First-principles data

With r²SCAN-D4/SMD//B3LYP-D4, we obtain for acid hydrolysis of the Si–N bond in the SiCN cluster model Si(CH2SiH3)(OH)2-NHSiH3 by aqueous H3O⁺ (explicit solvation by 3 further H2O, 1 mol dm⁻³ etchant, by an associative mechanism) (remark: this method missed its lab check; the change with temperature is unreliable; ωB97M-V's Si-N barriers are far below those from measured etch rates) a log10 k (Eyring, per bond, k in s⁻¹, 80 °C, 1 M etchant) of 5.0 and a log10 k (Eyring, per bond, k in s⁻¹, 160 °C, 1 M etchant) of 4.5.
Calculations on Zr–N bond cleavage in ZrF3-NHZr(OH)3 (a cluster model of the oxidized zirconium nitride surface) by F⁻ in aqueous solution (microsolvated by 3 extra waters, 1 mol/L etchant, metal binds the entering ligand first) with LC-ωPBE-D3(BJ)/SMD//B3LYP-D4 (remark: this method missed its lab check; the change with temperature is unreliable; the metal has fewer neighbors than in many solids, so may react far more easily than its film; the metal may hold too few waters; ωB97M-V's barriers on metals are below measured ones; forms with a further bridge, which can be much lower, were left out) yield a log10 k (Eyring, per bond, k in s⁻¹, 80 °C, 1 M etchant) of -0.5.